Formula; Space group; System; Functional; Remark; Result
reaction Mo(CH2CHCH2)Cp(CO)2* → Mo(CH2CCH2)Cp(CO)2* + H* on Mo(321) precovered with 10.8 O per nm²; -; slab cell with a surface area of 1.67 nm²; r2SCAN+rVV10//rev-vdW-DF2; "the same calculation in rev-vdW-DF2 missed its lab check on clean surfaces' barriers; the clean surface was searched harder than the layer; it binds differently on the clean surface"; TS energy shift, covered minus clean surface, gas-referenced 5.80 eV
hydrogen segregated at the W(001)∥TiN(001) coincidence interface; -; A = 0.80 nm² per solute, coincidence lattice of 8:9 surface meshes, azimuthal rotation 45°, TiN strained by -0.2% and -0.2%; DFT-r2SCAN; "not checked against measurements; an idealized interface, with no sites tried inside the TiN"; energy to move a solute from an interstitial site in bulk W to the W fracture surface (negative if bound) -1.96 eV
W2C; P-31m; Au on C's site, the lowest of the inequivalent sites; PBEsol on r2SCAN geometries; not checked against measurements; dissolution energy of Au with bulk Au and diamond as reference states 6.12 eV
elementary step Si₂H₆* → 2 SiH₃* on a tetragonal MoSi₂(112) slab with Si termination and 19.4 Mo/nm² preadsorbed; -; slab cell with a surface area of 1.24 nm²; r2SCAN+rVV10//rev-vdW-DF2; "the same calculation in rev-vdW-DF2 missed its lab check on clean surfaces' barriers; the surface itself rearranges; the layer rearranges into a lower form than its reference; the path may rise further; only an estimate, as no saddle converged; further bonds break past the saddle"; energy of the activated complex relative to the reactant in the gas phase -3.44 eV